First-principles data

According to DFT-r2SCAN, MgAu4Zn2Al (R-3m) has an enthalpy of formation of -0.36 eV per atom.
According to r2SCAN+SOC, the (010) surface of YZr5N6 (C2/m) (14.6 Å film) (remark: doubtful: it includes the strain energy of another functional's geometry) has a surface formation energy of 2.98 J/m².
According to DFT-r2SCAN, a ruthenium-on-iridium substitution in IrPt2 (P-3m1) (1 in every 9 substituted) has a density of states N(E) averaged over approximately EF ± 0.4 eV of 1.315 states/eV per atom.
According to DFT-r2SCAN, a (001)-oriented surface of Nb2B3 (Cmcm) (7.8 Å slab) has an average distance from each atom to its closest neighbor of 2.018 angstrom, a film thickness measured between the outermost atomic centers of 6.191 angstrom and a shortest interatomic distance of 1.758 angstrom.